Calculated properties

formula & system & theory & remark & ⁹¹Zr isotropic hyperfine coupling constant [MHz] \\
\hline
monoclinic ZrO$_2$ & $\mathrm{Ga_{Zr}}$–$\mathrm{F_{O}}$ center, charge +1, spin 1/2, on the O site with 3 Zr at a mean 2.09 Å, about C1 symmetry, nucleus: Zr with 7 O at 2.04 to 2.33 Å, 2.33 Å from the atom with the most spin & DD-PBE0 on HSE06 geometries & a lower, rearranged state exists; the isotropic part is numerically unsure by about 3 MHz; the isotropic part lacks core polarization & 6.55 \\